Calculated properties

Compound  System  Functional  Remark  Result
low-density amorphous structure of InGaZnO4 at 5.24 grams per cubic centimetre  In atom (bonded to 6 O at 2.12 to 2.29 Å), non-defective cell, melt-quench realization 7  r²SCAN with semicore states  such values missed their lab check, which had only other elements; a learned potential made the glass  quadrupole coupling constant C_Q of ¹¹⁵In 187 MHz
amorphous In-Ga-Zn oxide (In:Ga:Zn = 3:2:1)  In atom (bonded to 5 O; 3.96 Å from the defect) at an O vacancy (charge +2; the missing O was bonded to 2 In and 1 Ga; nearest metals In at 2.2 Å, Ga at 2.3 Å, In at 2.6 Å, In at 3.0 Å and Ga at 3.4 Å)  r²SCAN  such values missed their lab check, which had only other elements; a learned potential made the glass  quadrupole coupling constant C_Q of ¹¹⁵In 231 MHz; electric field gradient asymmetry parameter 0.49
amorphous In2O3  In atom (bonded to 5 O; to 6 O without the defect; 3.03 Å from the defect) at interstitial H (charge -1; as H on metal; nearest metals In at 1.9 Å, In at 2.0 Å, In at 2.9 Å, In at 3.0 Å and In at 3.2 Å)  r²SCAN  such values missed their lab check, which had only other elements; a learned potential made the glass; usually not the lowest form at this charge; the sign means little, as η is near 1  quadrupole coupling constant C_Q of ¹¹⁵In -102 MHz; electric field gradient asymmetry parameter 0.93
amorphous In-Ga oxide (In:Ga = 1:1)  In atom (bonded to 5 O; 3.71 Å from the defect) at an O vacancy (charge +2; the missing O was bonded to 2 In and 1 Ga; nearest metals In at 2.2 Å, In at 2.4 Å, Ga at 2.8 Å, Ga at 3.1 Å and Ga at 3.4 Å)  LAK on r²SCAN geometries  such values missed their lab check, which had only other elements; a learned potential made the glass; includes a lasting rearrangement of the glass  quadrupole coupling constant C_Q of ¹¹⁵In -181 MHz
amorphous InZnO_x (In/Zn = 1/5)  In atom (bonded to 5 O; to 6 O without the defect; 2.51 Å from the defect) (the lower in coupling of 2 such) at an O vacancy (charge +2; the missing O was bonded to 3 In and 2 Zn; nearest metals In at 2.5 Å, In at 2.5 Å, Zn at 2.5 Å, In at 2.6 Å and Zn at 2.7 Å)  r²SCAN  such values missed their lab check, which had only other elements; a learned potential made the glass  quadrupole coupling constant C_Q of ¹¹⁵In 106 MHz; electric field gradient asymmetry parameter 0.19
amorphous InGaO_x (In/Ga = 2/1)  In atom (bonded to 7 O at 2.12 to 2.45 Å), non-defective cell, melt-quench realization 1  HSE06 on r²SCAN geometries  such values missed their lab check, which had only other elements; a learned potential made the glass  quadrupole coupling constant C_Q of ¹¹⁵In 136 MHz
amorphous 1:3:2 indium-gallium-zinc oxide  In atom (bonded to 4 O and 1 H; to 5 O without the defect; 1.83 Å from the defect) at an O vacancy holding one H (charge -1; as H on metal; the missing O was bonded to 2 In, 1 Ga and 1 Zn; nearest metals Ga at 1.8 Å, In at 1.9 Å, Zn at 2.6 Å, In at 3.0 Å and Ga at 3.6 Å)  HSE06 on r²SCAN geometries  such values missed their lab check, which had only other elements; a learned potential made the glass; it may ionize in a larger cell; metals trap two of the electrons, and in HSE06 such forms are almost never as stable as charge +1  quadrupole coupling constant C_Q of ¹¹⁵In 191 MHz
amorphous 2:2:1 indium-gallium-zinc oxide  In atom (bonded to 6 O; to 5 O without the defect; 3.31 Å from the defect) at interstitial H (charge -1; as H on metal; nearest metals In at 1.8 Å, In at 2.0 Å, Ga at 2.8 Å, In at 3.1 Å and Zn at 3.2 Å)  HSE06 on r²SCAN geometries  such values missed their lab check, which had only other elements; a learned potential made the glass; usually not the lowest form at this charge  quadrupole coupling constant C_Q of ¹¹⁵In -276 MHz
amorphous 3:1:1 indium-gallium-zinc oxide  In atom (bonded to 5 O; 3.63 Å from the defect) at interstitial H (charge -1; as a hydroxyl; nearest metals In at 2.7 Å, In at 2.7 Å, In at 2.9 Å, In at 3.0 Å and Ga at 3.0 Å)  HSE06 on r²SCAN geometries  such values missed their lab check, which had only other elements; a learned potential made the glass; metals trap two of the electrons, and in HSE06 such forms are almost never as stable as charge +1  quadrupole coupling constant C_Q of ¹¹⁵In -239 MHz
amorphous 10:1:1 indium-gallium-zinc oxide  In atom (neighbours O at 2.10, 2.16, 2.17 and 2.36 Å; H at 1.85 Å; nearest metal Zn at 2.96 Å; 1.85 Å from the defect) at an O vacancy holding one H (charge -1; as H on metal; the missing O was bonded to 3 In and 1 Zn; nearest metals In at 1.7 Å, In at 2.0 Å, In at 2.3 Å, In at 3.5 Å and In at 3.9 Å)  HSE06 on r²SCAN geometries  such values missed their lab check, which had only other elements; a learned potential made the glass; it may ionize in a larger cell; metals trap two of the electrons, and in HSE06 such forms are almost never as stable as charge +1  quadrupole coupling constant C_Q of ¹¹⁵In -139 MHz; electric field gradient asymmetry parameter 0.68
amorphous InGaO_x (In/Ga = 3/1)  In atom (bonded to 6 O; 3.90 Å from the defect) at interstitial H (charge +1; as a hydroxyl; nearest metals In at 2.6 Å, In at 2.7 Å, In at 2.8 Å, In at 2.9 Å and In at 3.0 Å)  LAK on r²SCAN geometries  such values missed their lab check, which had only other elements; a learned potential made the glass; includes a lasting rearrangement of the glass  quadrupole coupling constant C_Q of ¹¹⁵In -236 MHz
amorphous In-Ga-Zn oxide (In:Ga:Zn = 2:1:2)  In atom (bonded to 5 O; 3.00 Å from the defect) at interstitial H (charge -1; as H on metal; nearest metals In at 1.8 Å, Zn at 1.8 Å, In at 3.0 Å, Zn at 3.1 Å and Zn at 3.2 Å)  HSE06 on r²SCAN geometries  such values missed their lab check, which had only other elements; a learned potential made the glass; usually not the lowest form at this charge  quadrupole coupling constant C_Q of ¹¹⁵In -194 MHz
amorphous 4:1:1 indium-gallium-zinc oxide  In atom (bonded to 6 O; 3.68 Å from the defect) at an O vacancy (charge 0; the missing O was bonded to 3 In and 1 Zn; nearest metals Zn at 1.9 Å, In at 2.0 Å, In at 2.1 Å, In at 2.3 Å and In at 3.7 Å)  LAK on r²SCAN geometries  such values missed their lab check, which had only other elements; a learned potential made the glass; it may ionize in a larger cell  quadrupole coupling constant C_Q of ¹¹⁵In 105 MHz
amorphous 3:1:2 indium-gallium-zinc oxide  In atom (bonded to 6 O at 2.13 to 2.27 Å), non-defective cell, melt-quench realization 5  LAK on r²SCAN geometries  such values missed their lab check, which had only other elements; a learned potential made the glass  quadrupole coupling constant C_Q of ¹¹⁵In -104 MHz
amorphous 2:1:1 indium-gallium-zinc oxide  In atom (bonded to 5 O; 2.75 Å from the defect) at an O vacancy (charge 0; the missing O was bonded to 3 In and 1 Ga; nearest metals In at 1.5 Å, In at 1.9 Å, Ga at 2.4 Å, In at 2.8 Å and Zn at 3.2 Å)  LAK on r²SCAN geometries  such values missed their lab check, which had only other elements; a learned potential made the glass; includes a lasting rearrangement of the glass  quadrupole coupling constant C_Q of ¹¹⁵In 151 MHz
amorphous InZnO_x (In/Zn = 2/1)  In atom (bonded to 6 O; 3.69 Å from the defect) at an O vacancy (charge +2; the missing O was bonded to 3 In; nearest metals In at 2.2 Å, In at 2.2 Å, In at 2.8 Å, In at 3.3 Å and In at 3.6 Å)  LAK on r²SCAN geometries  such values missed their lab check, which had only other elements; a learned potential made the glass; includes a lasting rearrangement of the glass  quadrupole coupling constant C_Q of ¹¹⁵In 230 MHz
amorphous InZnO_x (In/Zn = 1/1)  In atom (bonded to 6 O at 2.07 to 2.31 Å) (the higher in coupling of 2 such), non-defective cell, melt-quench realization 2  HSE06 on r²SCAN geometries  such values missed their lab check, which had only other elements; a learned potential made the glass  quadrupole coupling constant C_Q of ¹¹⁵In 201 MHz
amorphous InZnO_x (In/Zn = 5/1)  In atom (bonded to 6 O; 3.23 Å from the defect) at interstitial H (charge -1; as H on metal; nearest metals In at 1.9 Å, In at 2.0 Å, In at 2.2 Å, In at 3.2 Å and Zn at 3.3 Å)  HSE06 on r²SCAN geometries  such values missed their lab check, which had only other elements; a learned potential made the glass; usually not the lowest form at this charge  quadrupole coupling constant C_Q of ¹¹⁵In -346 MHz
amorphous 1:1:4 indium-gallium-zinc oxide  In atom (bonded to 5 O; 3.62 Å from the defect) at interstitial H (charge -1; as a hydroxyl; nearest metals Zn at 2.3 Å, In at 2.6 Å, Ga at 2.7 Å, In at 2.8 Å and Ga at 2.8 Å)  HSE06 on r²SCAN geometries  such values missed their lab check, which had only other elements; a learned potential made the glass; it may ionize in a larger cell; metals trap two of the electrons, and in HSE06 such forms are almost never as stable as charge +1  quadrupole coupling constant C_Q of ¹¹⁵In 243 MHz
amorphous 5:1:3 indium-gallium-zinc oxide  In atom (bonded to 6 O at 2.11 to 2.37 Å), non-defective cell, melt-quench realization 1  r²SCAN with semicore states  such values missed their lab check, which had only other elements; a learned potential made the glass  quadrupole coupling constant C_Q of ¹¹⁵In 253 MHz
amorphous In-Ga-Zn oxide (In:Ga:Zn = 2:1:3)  In atom (bonded to 6 O; 3.57 Å from the defect) at an O vacancy holding one H (charge +1; as H on metal; the missing O was bonded to 2 In and 1 Zn; nearest metals Zn at 1.8 Å, In at 2.0 Å, In at 2.3 Å, In at 3.3 Å and Zn at 3.5 Å)  LAK on r²SCAN geometries  such values missed their lab check, which had only other elements; a learned potential made the glass  quadrupole coupling constant C_Q of ¹¹⁵In 137 MHz
amorphous 4:2:3 indium-gallium-zinc oxide  In atom (neighbours O at 2.04, 2.07, 2.11, 2.19 and 2.34 Å; nearest metal Ga at 3.31 Å; 2.31 Å from the defect) at an O vacancy (charge +2; the missing O was bonded to 3 In; nearest metals In at 2.3 Å, In at 2.4 Å, In at 2.7 Å, Ga at 3.0 Å and Zn at 3.1 Å)  LAK on r²SCAN geometries  such values missed their lab check, which had only other elements; a learned potential made the glass; includes a lasting rearrangement of the glass  quadrupole coupling constant C_Q of ¹¹⁵In -358 MHz; electric field gradient asymmetry parameter 0.43